Calculations on the reaction Hf* + F* + CH3OH(g) → Hf(OCH3)* + HF(g) at a top Hf atom (originally bonded to 6 F; already out on the surface, 6.3 Å from its lattice site) on fluorinated monoclinic HfO<sub>2</sub>(-111) surface at a F coverage of 18.3 nm⁻² (in a rebuilt form of the surface, 1.31 nm² cell) with r2SCAN+rVV10 (remark: not checked against measurements; includes a rearrangement of the surface; the surface has many rebuilt forms, and lower ones may exist; the surface is metastable, as it has a lower form) yield a reaction energy of the ligand's uptake of 0.01 eV.
With HSE06-D3(BJ)//r2SCAN+rVV10, we obtain for the reaction HfBr3* + F* + SiBr4(g) → HfBr4* + SiFBr3(g) at a top Hf atom (originally bonded to 6 F) on HfOF<sub>2</sub> in amorphous form (1.39 nm² cell) (remark: not checked against measurements; a state may be metastable; one site of one small amorphous model) a reaction energy of the ligand's uptake of 0.12 eV.
Calculations on the reaction Ga* + F* + C2H6(g) → Ga(C2H5)* + HF(g) at a top Ga atom (originally bonded to 5 F) on GaF<sub>3</sub> in amorphous form (1.39 nm² cell) with RPBE//r2SCAN+rVV10 (remark: not checked against measurements; one site of one small amorphous model) yield a reaction energy of the ligand's uptake of 0.39 eV.
Calculations on the reaction HfCl3* + F* + SiCl4(g) → HfCl4* + SiFCl3(g) at a top Hf atom (originally bonded to 6 F) on HfF<sub>4</sub> (-111) (1.78 nm² cell) with r2SCAN+rVV10 (remark: not checked against measurements; a state may be metastable) yield a reaction energy of the ligand's uptake of 0.32 eV.